DFT results

Within HSE06, an indium atom occupying a hafnium lattice site in baddeleyite-type HfO₂ (charge +1, spin 1, about C1 symmetry, nucleus: O with 3 Hf at 2.10 to 2.15 Å and 1 O at 2.32 Å, 5.04 Å from the atom with the most spin) (remark: a lower, rearranged state exists) is found to have an isotropic part of the ¹⁷O hyperfine tensor of -24.9 MHz, a ¹⁷O dipolar hyperfine coupling T (A∥ = a_iso + 2T) of -26.9 MHz, a ¹⁷O quadrupole coupling constant of -5.10 MHz, a quadrupolar asymmetry parameter ηQ of 0.28, a spin-up minus spin-down electron count in the atom's Voronoi cell of 0.329 electrons and a net s-electron spin within the atom's projector augmented-wave sphere of 0.008 electrons.
Within r2SCAN on HSE06 geometries, a carbon interstitial in α-quartz SiO₂ (space group P3₂21) (charge +1, spin 1/2, about C1 symmetry, nucleus: O with 2 Si at 1.58 to 1.63 Å, 3.67 Å from the atom with the most spin) (remark: a lower, rearranged state exists; in a test radical the isotropic part was over 25% off the all-electron value) is found to have an isotropic part of the ¹⁷O hyperfine tensor of -14.6 MHz and a ¹⁷O dipolar hyperfine coupling T (A∥ = a_iso + 2T) of -3.59 MHz.
An arsenic atom occupying an aluminum lattice site in α-Al₂O₃ (space group R-3c) (charge -3, spin 1/2, about C1 symmetry, nucleus: O with 4 Al at 1.82 to 2.02 Å, 2.82 Å from the atom with the most spin) was studied in PBEsol on HSE06 geometries (remark: this charge is never the stable one), where its isotropic part of the ¹⁷O hyperfine tensor equals -31.3 MHz, its ¹⁷O dipolar hyperfine coupling T (A∥ = a_iso + 2T) equals -5.03 MHz, its ¹⁷O quadrupole coupling constant equals 2.82 MHz and its spin-up minus spin-down electron count in the atom's Voronoi cell equals 0.039 electrons.